Calculated properties

## WMo$_3$Se$_2$Te$_6$ in Imm2, +0.75% [001]/[100] shear strain
PBE results
remark: doubtful
directionally averaged hole effective mass (harmonic mean): 0.735 m_0

## SnGe$_3$TeSe$_3$ in Pm
rVV10 results
shortest Te nearest-neighbour distance: 2.804 angstrom
d$_{max}$ from Te to its first coordination shell: 2.868 angstrom

## BiSb in R3m
SCAN results
remark: without LO-TO splitting
highest Γ-point phonon frequency: 115 cm-1

## Zn$_2$SSe in R3m
LDA (VWN) results
calculated smallest valence-to-conduction band gap at the same k-point: 1.309 eV

## Rb$_4$VS$_4$ in P$\bar{4}$3m, biaxially strained by +2% in the (110) plane
HSE06 results
highest spin magnetic moment among all atomic sites: 1.059 μB

## HfZr2S5Se in P3m1
PET-OMat-S+D3(BJ) (machine-learned potential) results
elastic modulus C$_{44}$: 14.60 GPa
Poisson's ratio (Hill): 0.222

## GeSb2Te4, sheet
PW91 results
calculated VBM–CBM gap: 0.73 eV

## PdCo$_2$Pt$_3$Ni$_2$ in P4mm
MACE-MPA-0 (machine-learned potential) results
bulk modulus: 213 GPa

## L12 Ni$_3$Pt
revPBE results
cell volume per atom: 12.5 Å³ per atom

## TiSiO$_4$ in P2, biaxially strained by +1.2% in the (001) plane
PBE+D2 results
calculated smallest valence-to-conduction band gap at the same k-point: 3.832 eV

## SnGeSi4 in P3m1, +1.5% uniaxial strain along [1-100]
LDA results
remark: without LO-TO splitting
highest Γ-point phonon frequency: 477 cm-1

## Al
PBE results
elastic modulus C$_{44}$: 35.91 GPa
expt.: C44 28.5 GPa (fcc)